{"compound": "Sc2ZrO", "space_group": "P63/mmc", "system": "(10-10) surface, 13.6 Å film", "method": "vdW-DF3-opt1", "near-Fermi-level density of states (DOS, window half-width ≈ 0.2 eV) [states/eV per atom]": 0.988}
{"compound": "F5 Ga1 Sn1", "space_group": "C2/c", "system": "Tl substitutional on Sn, site fraction 1/4", "method": "r²SCAN", "calculated largest gap near EF [eV]": 2.565, "calculated HOMO-LUMO energy gap ΔEHL [eV]": 0.740}
{"compound": "Ag₂S (disilver sulfide)", "space_group": "P2₁2₁2₁", "system": "(001) slab, d_slab = 10.6 Å", "method": "r²SCAN", "mean NN distance [Å]": 2.511, "film thickness (nucleus to nucleus) [Å]": 10.60, "shortest nearest-neighbor distance [Å]": 2.340}
{"compound": "Sc3AgAl3Ge2", "space_group": "P31m", "system": "neutral Sc-on-Al antisite, 27-atom cell, from the pure elements", "method": "r²SCAN", "formation energy E_f [eV]": 0.3}
{"compound": "Cs4 Cu1 Rb1 Sb2", "space_group": "R3̄m", "method": "optB88-vdW", "ΔHf [eV atom⁻¹]": -0.5}
{"compound": "ScHfRhCo", "space_group": "F-43m", "system": "Au substituting for Rh, 1 in 8", "method": "v2-sregTM", "near-Fermi-level density of states (DOS, window half-width ≈ 0.4 eV) [states/eV per atom]": 0.571, "spin polarization near EF [%]": 19.20, "total spin moment ms of the cell [μB]": 8.801, "largest single-site spin moment (m_max) [μB]": 1.294}
{"compound": "Sr2CuO3", "space_group": "Immm", "method": "GGA-PBEsol", "near-Fermi-level density of states (DOS, window half-width ≈ 0.4 eV) [states/eV per atom]": 0.124}
{"compound": "Au3 Pd1", "space_group": "P6₃/mmc", "system": "Co substitutional on Pd, site fraction 1/6", "method": "r²SCAN", "remark": "doubtful", "substitution energy E_sub [eV]": 0.7}